Simulation summary

Task: estimate the r²SCAN+rVV10 result for the (101) surface of Fe5Ir (P4/mmm) (10.7 Å film).
Answer: E$_{vac}$ − E$_F$ 4.19 eV

Q: What does r²SCAN give for a neutral O interstitial in Lu$_2$O$_2$Se (P6$_3$/mmc) (30-atom host supercell, chemical potentials taken from the elemental phases)?
A: The E$_{form}$ is -0.17 eV.

Q: What does r²SCAN give for CuAlSeTe (Cc)?
A: The atomic volume is 24.4 Å3/atom.

Q: What does BEEF-vdW give for a neutral Au vacancy defect (site 2 of 2) in Sr$_2$Au$_3$Bi (Fmmm) (36-atom host supercell, chemical potentials taken from the elemental phases) (remark: doubtful: it includes the strain energy of another functional's geometry)?
A: The E$_{form}$ is 0.76 eV.

Q: What does optB86b-vdW give for LaCoO$_3$ (Pnma) (remark: doubtful: the average over energy may be far from the value at the Fermi level itself, and can even change the other way)?
A: The DOS near E$_F$ (about ±0.4 eV) is 0.598 states/eV per atom.

Q: What does MS1 give for substitutional Ge on the Al site (next to 4 P) in Al$_4$P$_3$As (Pmm2) (sublattice concentration 1/16) (remark: doubtful: the moment doesn't fit the electron count, so bands are partly filled on this k-mesh)?
A: The total spin magnetic moment of the cell is 0.851 μB and the largest local magnetic moment (spin contribution) is 0.119 μB.

Q: What does vdW-DF-cx give for the (110) surface of Co2Cu5 (I4/mmm) (8.8 Å film)?
A: The calculated bandgap energy is 0.00 eV.

Q: What does r²SCAN give for a neutral La vacancy defect in LaAgGa$_6$ (P4/mmm) (calculated in a cell of 32 atoms)?
A: The average nearest-neighbor outward relaxation at the defect site is -0.023 Å and the largest host-atom relaxation distance is 0.042 Å.

Q: What does HSE06 give for the (001) surface of RbMnO4 (Pnma) (7.6 Å film)?
A: The calculated smallest valence-to-conduction band gap at the same k-point is 3.709 eV.

Task: estimate the LDA result for Sn$_5$Se$_4$ (010) (P2$_1$/c) (5.7 Å slab) (remark: doubtful: it includes the strain energy of another functional's geometry).
Answer: surface formation energy 0.53 J m-2

Q: What does r²SCAN+D3(BJ)-ATM give for the (100) surface of Nb7Mo (I4/mmm) (11.5 Å film)?
A: The surface formation energy is 2.57 J m-2.

Task: estimate the optB86b-vdW result for Sn$_2$Ge$_3$C (Cm).
Answer: DOS near E$_F$ (about ±0.4 eV) 0.160 states/eV per atom

Q: What does PBEsol give for a thin film exposing the (100) face of LaAuInGa$_2$ (film thickness ca. 9 Å, Miller indices {100} in the underlying tetragonal lattice, Sn substitution at the outermost Ga positions)?
A: The average nearest-neighbor distance is 2.759 Å, the distance between the outermost atomic planes is 7.616 Å and the distance from a substituted site to the nearest host atom in the film is 2.686 Å.

Q: What does HSE06 give for W substituting for Ni in Co3Ni (P63/mmc) (1 in 6) (remark: doubtful: it includes the strain energy of another functional's geometry)?
A: The substitution energy E$_{sub}$ is 1.86 eV.

Q: What does r²SCAN give for CaYPt$_4$Sn$_2$ (11$\bar{2}$0) (P$\bar{6}$m2) (11.3 Å slab)?
A: The E$_{vac}$ − E$_F$ is 3.96 eV.

Q: What does MS-B86bl give for Sc$_2$ZrN$_3$ (001) (Immm) (19.1 Å slab)?
A: The DOS near E$_F$ (about ±0.2 eV) is 0.232 states/eV per atom.

Q: What does PET-MAD-S 1.6 (machine-learned potential) give for Hf substituting for Zr (8-fold site) in Zr5Ir3 (P63/mcm) (1 in 20)?
A: The substitution energy E$_{sub}$ is -0.09 eV.

Q: What does PBEsol give for the (111) surface of Ba2Sr6Au (Fm-3m) (21.1 Å film)?
A: The surface formation energy is 0.34 J m-2.

Q: What does HSE03 give for the (11-20) surface of Ru5Ni2 (R-3m) (4.0 Å film)?
A: The E$_{vac}$ − E$_F$ is 4.30 eV.

Q: What does HISS give for BaPdInSn2 (I4mm)?
A: The calculated bandgap energy is 0.00 eV.

Q: What does HSE06 give for CaBiO$_3$ (010) (P2$_1$/c) (6.0 Å slab)?
A: The calculated smallest valence-to-conduction band gap at the same k-point is 2.400 eV.

Q: What does PET-OMAD-S (machine-learned potential) give for substitutional La on the Nb site in A15 Nb$_3$Sn (sublattice concentration 1/24)?
A: The substitution energy E$_{sub}$ is 1.49 eV.

Task: estimate the PBEsol result for Rh$_2$Al$_5$ (P6$_3$/mmc).
Answer: formation energy from the elements -0.74 eV/atom

Task: estimate the r²SCAN result for In3GaAl8As12 (Cm).
Answer: formation energy from the elements -0.55 eV/atom

Task: estimate the PBEsol result for BAl3Sb2As2 (Cmm2).
Answer: atomic volume 23.2 Å3/atom

Q: What does r²SCAN give for substitutional I on the Cl site in a sheet of SbSeCl (sublattice concentration 1/12)?
A: The unit cell dimension a is 4.018 Å, the distance between the outermost atomic planes is 3.754 Å, the doped-site bond distance d$_{avg}$, averaged over the 3 nearest neighbours is 3.195 Å and the change in the in-plane area per atom is 0.583 %.

Task: estimate the r²SCAN result for Hf2CoN2 (Fmmm).
Answer: calculated bandgap energy 0.00 eV

Task: estimate the EAM (force field) result for MgAuAg$_3$ (Cmcm) (remark: doubtful: it relaxed to a cell whose proportions differ from the given one's by over 8%).
Answer: bulk elastic modulus 94 GPa

Task: estimate the PBEsol result for substitutional Sn on the As site (site 3 of 3) in Al$_6$P$_2$As$_3$Sb (P3m1) (sublattice concentration 1/9) (remark: doubtful).
Answer: total spin magnetic moment of the cell 0.234 μB and largest local magnetic moment (spin contribution) 0.028 μB

Task: estimate the r²SCAN+SOC result for C substituting for Ge (next to 4 Si) in Sn3Ge2Si7 (Cm) (1 in 6).
Answer: DOS near E$_F$ (about ±0.4 eV) 0.117 states/eV per atom

Task: estimate the MEAM (force field) result for Pt$_2$Cu$_3$ (001) (P4$_2$/m) (7.6 Å slab).
Answer: surface formation energy 1.81 J m-2

Task: estimate the MS-B86bl result for Mg$_2$IrAl$_3$ (R$\bar{3}$m).
Answer: DOS near E$_F$ (about ±0.4 eV) 0.364 states/eV per atom